DFT results

[r²SCAN] Ba2Y(BO3)2Cl in P21/m: one-dimensional r.m.s. amplitude of vibration of barium atoms at 298 K = 0.099 Å, one-dimensional r.m.s. amplitude of vibration of yttrium atoms at 298 K = 0.073 Å, one-dimensional r.m.s. amplitude of vibration of boron atoms at 298 K = 0.084 Å, one-dimensional r.m.s. amplitude of vibration of oxygen atoms at 298 K = 0.105 Å, one-dimensional r.m.s. amplitude of vibration of chlorine atoms at 298 K = 0.143 Å
[r2SCAN+rVV10] K8SnSb4 in Fd-3m: one-dimensional r.m.s. amplitude of vibration of potassium atoms at 298 K = 0.168 Å, one-dimensional r.m.s. amplitude of vibration of tin atoms at 298 K = 0.119 Å, one-dimensional r.m.s. amplitude of vibration of antimony atoms at 298 K = 0.132 Å